DFT results

Compound; Symmetry; Method; Remark; Energy relative to the composition-weighted average of Ni2AuZn and Ni2InZn in their I4/mmm forms [meV atom⁻¹]
orthorhombic Ni4InAuZn2; Cmmm; r²SCAN; doubtful: the cell and its end members may not have kept one structure; -3.604